DFT results

- tetragonal MnK2Cl4Br2(101) slab in I4/mmm, tetragonal, 5.7 Å film: DFT-r2SCAN maximum atom-resolved spin moment 3.075 Bohr magnetons
- SrAu3Sn2 in C2/m: r2SCAN+SOC near-Fermi-level density of states (DOS, window half-width ≈ 0.4 eV) 0.303 states/eV per atom
- orthorhombic VTiO4(010) slab in Pmc21, orthorhombic, 8.7 Å film: SevenNet-0 (machine-learned potential) surface formation energy 1.2 J m⁻²
- Co3Cu in P4/mmm, (110) surface, 5.2 Å film: MEAM (force field) surface formation energy 2.0 J m⁻²
- cubic AgCo4Se8(001) slab in F-43m, cubic, 5.0 Å film: DFT-r2SCAN near-Fermi-level density of states (DOS, window half-width ≈ 0.2 eV) 0.887 states/eV per atom
- tetragonal Ga9Hf2Mg in P4/mmm, tetragonal: DFT-PBEsol unit cell dimension a 4.061 Å, c-axis length 12.26 Å
- ScCu3Ga2 in P63/mmc, Ti substituting for Sc, 1 in 6: DFT-r2SCAN near-Fermi-level density of states (DOS, window half-width ≈ 0.4 eV) 0.357 states/eV per atom
- Fe2CoB2 in P4/mbm: DFT-HSE06 near-Fermi-level density of states (DOS, window half-width ≈ 0.2 eV) 0.187 states/eV per atom, DOS spin polarization near E_F -22.14 %, maximum atom-resolved spin moment 2.651 Bohr magnetons
- ferroelectric CsH2AsO4, oxygen-site chlorine (Cl_O) (site 1 of 2), 1 in 16: DFT-HSE06 unit cell dimension a 11.83 Å, cell length b 11.65 Å, c-axis length 8.132 Å, mean dopant–nearest-neighbour distance 1.979 Å, change in average atomic volume 6.754 %
- monoclinic VNb5 in C2/m, monoclinic, niobium-site hafnium (Hf_Nb) (site 3 of 3), 1 in 20: DFT-HSE06 near-Fermi-level density of states (DOS, window half-width ≈ 0.4 eV) 1.128 states/eV per atom
- infinite-layer CuCaO2, copper-site tin (Sn_Cu), 8.33% Sn: DFT (LDA) near-Fermi-level density of states (DOS, window half-width ≈ 0.4 eV) 0.142 states/eV per atom
- monoclinic In2Ba3Ge4 in C2/m, monoclinic, germanium-site gallium (Ga_Ge) (next to 3 In), 1 in 12: optB88-vdW near-Fermi-level density of states (DOS, window half-width ≈ 0.4 eV) 0.296 states/eV per atom
- trigonal Ga2Mn2S5 in P-3m1, trigonal: DFT (LDA) (remark: not the ground state; doubtful: the moment doesn't fit the electron count, so bands are partly filled on this k-mesh) calculated electronic gap between occupied and empty levels 0.000 eV
- hexagonal Ga2PdPtTi2 in P-6m2, hexagonal, gallium-site lead (Pb_Ga) (next to 3 Pd, 2 Pt and 6 Ti), 1 in 12: AM05 near-Fermi-level density of states (DOS, window half-width ≈ 0.4 eV) 0.716 states/eV per atom
- monoclinic Sn4Cu9AgPd2 in Pm, monoclinic: DFT-HSE06 near-Fermi-level density of states (DOS, window half-width ≈ 0.4 eV) 0.236 states/eV per atom
- BiInSe3 in Pnma, (001) surface, 13.5 Å film: DFT-HSE06 calculated smallest direct gap 2.117 eV
- tetragonal Pd2V3 in I4/mmm, tetragonal, vanadium-site tantalum (Ta_V) (13-fold site), 1 in 15: DFT-PBEsol substitution energy E_sub 0.0 eV
- InN in F-43m, Au substituting for In, 1 in 27: DFT (LDA) (remark: doubtful: it includes the strain energy of another functional's geometry) substitution energy E_sub 4.4 eV
- tetragonal PtTl2Cl4Br2(101) slab in I4/mmm, tetragonal, 22.8 Å film: DFT-PBEsol surface formation energy 0.1 J m⁻²
- ordered InSe0.25S0.75, 2D form: PBE0@PBE calculated band gap 3.2 eV
- orthorhombic NiLa2O4 in Cmce, orthorhombic, lanthanum-site barium (Ba_La), 25% Ba: r2SCAN+rVV10 net spin magnetisation per cell 3 Bohr magnetons, maximum atom-resolved spin moment 1.476 Bohr magnetons
- hexagonal AuTa4C2As in P-6m2, hexagonal, arsenic-site silicon (Si_As), 1 in 4: r2SCAN+SOC substitution energy E_sub 0.4 eV
- tetragonal Ga5FeTa in P4/mmm, tetragonal: DFT-r2SCAN V/N 15 A^3/atom
- Rh2NiIn3 in P-3m1, (10-10) surface, 7.8 Å film: DFT-PBEsol near-Fermi-level density of states (DOS, window half-width ≈ 0.2 eV) 0.519 states/eV per atom
- Sr2AuIn3 in Cm, (010) surface, 9.7 Å film: r2SCAN+SOC (remark: doubtful: it includes the strain energy of another functional's geometry) surface formation energy 0.8 J m⁻²
- HgF2 in Fm-3m, (110) surface, 9.8 Å film: vdW-DF electron affinity (EA) 5.9 eV
- MgCdSSe in Pmn21, (100) surface, 8.3 Å film: DFT-PBEsol surface formation energy 0.4 J m⁻²
- hexagonal InNi2La in P63/mmc, hexagonal, lanthanum-site yttrium (Y_La), 1 in 8: DFT-r2SCAN substitution energy E_sub 0.0 eV
- trigonal Pt2Ir in P-3m1, trigonal: PET-OMAD-S (machine-learned potential) V/N 15 A^3/atom
- K2Se5 in C2/m, (010) surface, 12.4 Å film: TM ionization energy 4.4 eV
- trigonal Al2Nb3ZrC2 in P3m1, trigonal, carbon-site boron (B_C) (next to 3 Nb and 3 Zr), 1 in 8: DFT-r2SCAN (remark: doubtful) substitution energy E_sub 0.9 eV
- SrFeCr2O8 in P-3, Cl substituting for O (1-fold site), 1 in 24: DFT-HSE06 net spin magnetisation per cell 15 Bohr magnetons, maximum atom-resolved spin moment 4.012 Bohr magnetons